Simulation summary

| crystal | symmetry | method | result |
|---|---|---|---|
| CaLa₃Sn₂ | Ibam | r2SCAN meta-GGA | computed band gap 0.00 eV |
| CsF₆NaTc | P3̄1c | r2SCAN meta-GGA | mean Bader basin volume (Cs) 37.5 Å³; mean Bader basin volume (Na) 8.4 Å³; mean Bader basin volume (Tc) 10.6 Å³; mean Bader basin volume (F) 17.3 Å³ |